Crystal; Space group; Case; Functional; Remark; Substitution energy [eV]
Sn3S2Se4; P-3m1; Cl_Se (site 1 of 2), on 1 of 16 sublattice sites; r2SCAN+D3(BJ); -; -0.64
AlInNSb; R3m; C_N, on 1 of 7 sublattice sites; DFT (PBE); doubtful: it includes the strain energy of another functional's geometry; 1.69
CuAu-I-type GaSb0.5As0.5; -; Al_Ga, on 1 of 16 sublattice sites; r2SCAN meta-GGA; -; -0.18
ZnMg5O6; C2/m; N_O (next to 4 Mg and 2 Zn), on 1 of 12 sublattice sites; DFT (PBEsol); -; 5.22
cubic Laves phase Pt2Sr; -; Au_Pt, on 1 of 16 sublattice sites; PET-OMat-S (machine-learned potential); -; 0.46
B2 GaIr; -; Si_Ga, on 1 of 16 sublattice sites; SCAN; doubtful: it includes the strain energy of another functional's geometry; 0.25
VPbO3; P4mm; N_O (1-fold site), on 1 of 18 sublattice sites; DFT (PBE); doubtful: it includes the strain energy of another functional's geometry; 2.73
GeBi2S2Te2; -; Se_S (6-fold site) in a sheet, on 1 of 8 sublattice sites; DFT (PBE); doubtful: it includes the strain energy of another functional's geometry; 0.00
cubic sodium bismuthide; -; Te_Bi, on 1 of 8 sublattice sites; PET-OMat-S+D3(BJ) (machine-learned potential); -; -1.20
Al3GaIn2N6; P3m1; P_N (site 4 of 6), on 1 of 18 sublattice sites; r2SCAN+D3(BJ)-ATM; doubtful: it includes the strain energy of another functional's geometry; 2.78
ordered Hf0.5Zr0.5S1.5Se0.5; P3m1; Bi_Se, on 1 of 4 sublattice sites; PBE+D3(BJ); -; 2.40
ThWB4; Cmmm; Fe substituting for W, 1 in 4; DFT (PBEsol); -; 0.54